First-principles data

1. K2Li2PbO4 (C2/m, No. 12): DFT-PBEsol (remark: without LO-TO splitting) ω_max(Γ) 585 cm^-1
2. LaThN2I (P2_1/m, No. 11), at 3 GPa: HISS+SOC minimum optical phonon frequency ω_min at the Γ point (imaginary modes negative) 43.71 cm^-1
3. MgCd4Te5 (I-4): DFT-HSE06 calculated Eg 1.9 eV
4. TaMoW8 (P-1, No. 2): DFT-PBEsol bulk modulus B0 308 GPa